| formula | space group | case | theory | remark | result |
|---|---|---|---|---|---|
| rutile tin dioxide | P4<sub>2</sub>/mnm | complex of tin-site gallium and hydrogen at an interstitial site (Ga<sub>Sn</sub>–H<sub>i</sub>), spin-1/2 center with charge +1 and roughly C1 symmetry | PBEsol on HSE06 geometries | - | summed spin population Σρ(Ga) 0.00 electrons; summed spin population Σρ(H) 0.00 electrons; summed spin population Σρ(O) 1.03 electrons; summed spin population Σρ(Sn) -0.03 electrons |
| monoclinic HfO2 | P21/c | C on O's site next to Ta on Hf's site, charge 0, spin 1/2, on the O site with 4 Hf at a mean 2.20 Å, about C1 symmetry, nucleus: O with 3 Hf at 2.04 to 2.15 Å, 2.9 Å from the atom with the most spin | r2SCAN on HSE06 geometries | this charge is never the stable one | ¹⁷O C<sub>Q</sub> -0.56 MHz; site spin magnetisation (Voronoi-cell integration) 0.029 electrons |
| low-density a-InGaZnO<sub>4</sub> (ρ = 5.53 g/cm³) | - | O atom (bonded to 1 In and 2 Ga; 3.09 Å from the defect) (the lower in coupling of 2 such) at an O vacancy with one H 2.7 Å away (charge -1; as H on metal; the missing O was bonded to 1 Ga and 2 Zn; the metals nearest to the vacant site are Ga at 1.4 Å, Zn at 1.8 Å, Ga at 2.9 Å, Zn at 3.4 Å and Ga at 3.7 Å) | LAK on r2SCAN geometries | such values missed their lab check; a learned potential made the glass; metals trap two of the electrons, and in HSE06 such forms are almost never as stable as charge +1 | electric quadrupole coupling constant C_Q of the O-17 nucleus 4.78 MHz |
| bare GaAs(110) surface | - | O atom (bonded to C) of intact adsorbed CO, adsorption density 0.74 nm⁻² | HSE06 ΔSCF on r2SCAN+rVV10 geometries | not checked against measurements; less sure, as electrons probably drifted into a level that the hole pulls down | O 1s XPS chemical shift referenced to the O atom bonded to C in the free CO molecule -3.10 eV |
| interstitial F at the coincidence interface of tetragonal MoSi2(110) with TiN(001) | - | A = 1.06 nm² per solute, coincidence lattice of 6:12 surface meshes, azimuthal rotation 1.7°, TiN strained by 2.7% and -3.8% | DFT (PBEsol) | the same calculation in r2SCAN missed its lab check; an idealized interface, with no sites tried inside the TiN | effect of solute on work of separation, per solute atom, Rice-Wang (positive = cohesion-enhancing, negative = embrittling), TiN-side fracture surface carrying the solute -2.76 eV |
| surface step Co(CO)<sub>3</sub>(NO)(ads) → Co(CO)<sub>3</sub>(ads) + NO(ads) on Co/Si-terminated CoSi(100) with a preadsorbed N(CH<sub>3</sub>)<sub>2</sub> coverage of 2.6 nm⁻² | - | supercell area of 1.17 nm² | harmonic transition-state theory on r2SCAN+rVV10//rev-vdW-DF2 | the same calculation in rev-vdW-DF2 missed its lab check on clean surfaces' barriers; the layer rearranges into a higher form than its reference, and a lower one may exist; no saddle, as the path falls straight to the products; the slab's lower magnetic state isn't used; may be too fast, as any rise to the separated fragments isn't counted | log10 of the reactive sticking probability at 300 °C, assuming no blocking by the layer 0.0 |
| adsorbate-free Ag(111) surface | - | ordered monolayer of the carboxylic acid C7H5F9O2 (R-COOH → RCOO* + ½ H2, R = 1H,1H,2H,2H-perfluorohexyl), surface density 2.32 molecules per nm², 1 in each cell | rev-vdW-DF2 | this kind of calculation missed its lab check; such changes were mostly too negative | overlayer-induced change in work function ΔW -0.44 eV |
| bare Pt(111) | - | Al atom (bonded to 9 Pt of the surface) of the adsorbed product of the step AlMe2* → AlMe* + Me* (earlier: AlMe3 monomer dissociates at its bond to Me), coverage 0.94 per nm² | PBEsol ΔSCF on r2SCAN+rVV10 geometries | its lab check passed, but had no case like this; one Me had left the Al atom beforehand, which the equation doesn't show; the program warned about the relaxation's electronic state; its calibration, in a metal, may not carry over; the product may have lower forms | Al 2p3/2 binding energy (referenced to the Fermi level, calibrated to one measured line) 72.76 eV |
| P substituting for Cu at the coincidence interface of Al-terminated θ-CuAl2(001) with Ta-terminated WC-type TaN(0001) | - | most stable site, one solute atom per 1.08 nm², matched at 3:15 surface cells, rotated by 15°, TaN strained by 0.1% and -3.7% | r2SCAN meta-GGA | an idealized interface, with no sites tried inside the TaN | minimum P-Cu distance from the solute 2.26 angstrom; minimum P-Al distance from the solute 2.38 angstrom; net Bader charge of the P solute -2.12 e; atomic volume of the P solute (Voronoi) 15.4 Å³ |
| a shorted capacitor of tetragonal (P4mm) PbTiO3 (001) between Co-ended CoAl(001) electrodes | - | 16 cation planes thick, ending in TiO2 below and PbO above, CsCl-type CoAl strained to fit the film, abrupt single-domain model, polarized away from the top interface | PBEsol on r2SCAN+rVV10 geometries | the same calculation in HSE06 missed its lab check; sensitive to spin; carriers spilled into the film in r2SCAN+rVV10, so barriers and fields reflect a pinned band edge, not the interface | n-type SBH (polarization away from the interface) 0.52 eV; electron barrier Φ<sub>e</sub> at the interface with positive bound polarization charge -0.36 eV; p-type Schottky barrier with polarisation pointing away from the interface 1.13 eV; Schottky barrier for holes Φ<sub>Bp</sub> (P toward the contact) 2.02 eV |
| amorphous In-Ga oxide (In:Ga = 3:1) | - | O atom (bonded to 3 In; 2.87 Å from the defect) at interstitial H (charge +1; as a hydroxyl; nearest metals In at 2.6 Å, In at 2.6 Å, In at 2.6 Å, In at 2.8 Å and In at 3.2 Å) | r2SCAN meta-GGA | such values missed their lab check; a learned potential made the glass; includes a lasting rearrangement of the glass | electric quadrupole coupling constant C_Q of the O-17 nucleus 4.72 MHz; EFG tensor asymmetry 0.41 |
| bare TiSi<sub>2</sub> (001) substrate (C54 phase) | - | C atom (bonded to H and 2 C, and to Ti of the surface; one of 3 alike) of intact adsorbed Pt(MeCp)Me3, adsorption density 0.64 nm⁻² | RPBE ΔSCF on r2SCAN+rVV10 geometries | not checked against measurements; the thin slab distorts; the surface is metastable, as it has a lower form; partly dissociated, with a bond stretched by over 18%; at best metastable, as a reacted form is lower | core-level C 1s binding-energy shift (relative to C bonded to H, 2 C and Pt in gaseous Pt(MeCp)Me3, a mean over 3 such atoms, after adding the adsorbate-free surface's work function) -2.04 eV |
| rhombohedral LAO | - | complex of aluminum-site magnesium and hydrogen at an interstitial site (Mg<sub>Al</sub>–H<sub>i</sub>), charge 0, atom: Mg with 1 H at 1.88 Å and 6 O at 1.91 to 2.10 Å, part of the defect | PBEsol ΔSCF on r2SCAN geometries | such values missed their lab check, which had only other elements; the frozen core may make Mg's shifts 10 to 20% too large | ΔE<sub>B</sub>(Mg 2p) relative to Mg_Al (q = -1) 0.42 eV |
| 3C-SiC (F-43m) with Ti on 3.12% of the C sites (1.5×10²¹ cm⁻³) | - | periodic array of neutral dopants, at the undoped r2SCAN lattice, site symmetry 3m, no spin-orbit coupling | HSE06 on r2SCAN geometries | not checked against measurements | calculated mean energy of the lowest Ti d level in the gap (above the valence band edge) 1.27 eV; calculated bottom of the lowest Ti d level in the gap (above the valence band edge) 1.08 eV; calculated top of the lowest Ti d level in the gap (above the valence band edge) 1.42 eV; filling of the lowest Ti d level in the gap 100 %; share on Ti of the lowest Ti d level in the gap 45 % |
| zinc-blende ZnS | - | complex of zinc-site aluminum and zinc-site aluminum (AlZn–AlZn), most stable configuration of each charge state | r2SCAN meta-GGA | the pair may not be bound; not checked against measurements | minimum principal component of the elastic dipole tensor, charge state +2, Fermi level at the valence band maximum (positive for expansion) 3.8 eV; intermediate principal double-force moment of the defect (elastic dipole, positive = expansive), charge +2, Fermi level at the top of the valence band 4.0 eV; highest elastic dipole principal value for the defect with charge +2, Fermi level at the top of the valence band (expansion positive) 4.1 eV |
| C | Fd-3m | Mg on C's site next to Sn on C's site, charge -1, spin 1/2, about C1 symmetry, nucleus: C with 4 C at 1.47 to 1.57 Å, 2.38 Å from the atom with the most spin | PBEsol on HSE06 geometries | - | ¹³C isotropic hyperfine parameter a<sub>iso</sub> 16.2 MHz; b(¹³C) (where A∥ = a + 2b) 1.13 MHz; site spin magnetisation (Voronoi-cell integration) 0.014 electrons |